First-principles data

hybrid DFT (HSE06) run on Fe5Ga in C2/m finished: density of states within about 0.2 eV of the Fermi level = 0.349 states/eV per atom, spin polarisation near the Fermi level = -35.69 %, largest spin moment on one atom = 3.073 μB
BLYP run on Al2O3 in #194 finished: formation energy = -3.2 eV/atom; vs experiment: Al2O3 (δ): formation enthalpy -1665 kJ/mol, or -3.451 eV/atom (298 K)
DFT (r2SCAN) run on La2AsSe in #123 finished: phonon-limited resistivity at 300 K = 21 μΩ cm
DFT-PBEsol run on Sr4Br3Cl5 in #6, sheared by +3.6% between the [100] and [010] axes finished: static dielectric constant = 6
vdW-DF2 run on MgLu3Y2 in #123 finished: density of states within about 0.2 eV of the Fermi level = 1.489 states/eV per atom, shear modulus (Hill average) = 21.22 GPa, Young's modulus (Hill average) = 54.33 GPa, elastic constant C11 = 71.04 GPa, elastic constant C12 = 20.03 GPa, elastic constant C13 = 34.82 GPa
r2SCAN+D3(BJ) run on MgCd2Te3 in #36, -1.5% uniaxial deformation along [001] finished: energy relative to the unstrained cell = 1.269 meV/atom, uniaxial stress, positive in tension = -0.784 GPa
DFT (r2SCAN) run on AgNiP in P4/nmm finished: formation energy = -0.1 eV/atom
DFT (r2SCAN) run on LaZnSi in #187, biaxially strained by +1% in the (0001) plane finished: lattice constant a = 4.252 Å, lattice constant c = 4.394 Å, density = 5.610 g/cm³, mean distance to the nearest neighbour = 2.735 Å, shortest distance from La to its first shell of neighbours = 3.294 Å, longest distance from La to its first shell of neighbours = 3.294 Å
hybrid DFT (HSE06) run on Cd2Mn5Te7 in R3m, on the lattice of Cd2Zn5Te7 finished: largest spin moment on one atom = 4.646 μB
hybrid DFT (HSE06) run on Ca2AgZn3 in #166 finished: volume = 21 Å³/atom
SCAN run on Y2SbSe in P4/mmm finished: volume = 27 Å³/atom
EAM (force field) run on Ti3Mo in #71 finished: lowest optical phonon at the zone centre (negative if imaginary) = 75.21 cm⁻¹
DFT-PBEsol run on PtAg2Cu4 in #139 finished: elastic constant C33 = 167.3 GPa, elastic constant C44 = 69.61 GPa, Poisson's ratio (Hill average) = 0.361, longitudinal speed of sound in a polycrystal = 4.373 km/s, transverse speed of sound in a polycrystal = 2.042 km/s, elastic Debye temperature = 278.6 K
DFT (r2SCAN) run on Li2AlInSeS3 in #1 finished: mean electronic relative permittivity = 4.500, long-wavelength refractive index (mean over directions) = 2.121
DFT (LDA) run on Cs2NaWF6 in #225 finished: density of states within about 0.2 eV of the Fermi level = 1.610 states/eV per atom
DFT-PBEsol run on Ag3VTe4 in P-43m, +1% biaxial strain in the (110) plane finished: volume = 31 Å³/atom